Simulation summary

PdGe64 in R-3m, (01-12) surface; r2SCAN meta-GGA; surface energy 1.10 J/m2
(011)-oriented orthorhombic KCuIn₂Se₄ surface in Cmcm; r²SCAN+rVV10 (remark: perhaps lowered by a distortion); surface energy 0.41 J/m2
(011̄)-oriented triclinic Hf₇SiO₁₆ surface in P1; r2SCAN meta-GGA; surface energy 1.26 J/m2
(311)-oriented cubic Cs₂KSbBr₆ surface in Fm3̄m; r²SCAN+rVV10; surface energy 0.23 J/m2
Y2Ag2InSn in P3m1, (10-12) surface; r²SCAN+rVV10; surface energy 1.19 J/m2
(211)-oriented tetragonal Co₄Au₅ surface in I4/mmm; r2SCAN meta-GGA; surface energy 1.20 J/m2
(001)-oriented orthorhombic La₂NiSn₄ surface in Amm2, spin polarization neglected; r2SCAN meta-GGA; surface energy 1.01 J/m2
(102)-oriented orthorhombic VFeAs₂ surface in Pbcn; r2SCAN meta-GGA; surface energy 1.30 J/m2
(110)-oriented monoclinic FeGa₇Al₂₄N₃₂ surface in Cm; r2SCAN meta-GGA; surface energy 2.32 J/m2
orthorhombic SrZrF₆ (strontium hexafluorozirconate) in Cmme, (310)-oriented surface; r2SCAN meta-GGA; surface energy 0.60 J/m2
CaCu3Ru4O12 in Im-3, (411) surface; r2SCAN meta-GGA; surface energy 1.57 J/m2
(001)-oriented monoclinic Ta₅Ni surface in C2/m, spin polarization neglected; r2SCAN meta-GGA; surface energy 2.55 J/m2
(104̄)-oriented monoclinic Cs₃HTe₂ surface in P2₁/c; r²SCAN+rVV10; surface energy 0.23 J/m2
(103)-oriented tetragonal AgCuHgGeTe₄ surface in I4̄; r²SCAN+rVV10; surface energy 0.45 J/m2
(100)-oriented orthorhombic Sc₃PN surface in Pnma; r2SCAN meta-GGA; surface energy 1.56 J/m2
Ca2SbH in P4/nmm, (211) surface; r2SCAN meta-GGA; surface energy 0.67 J/m2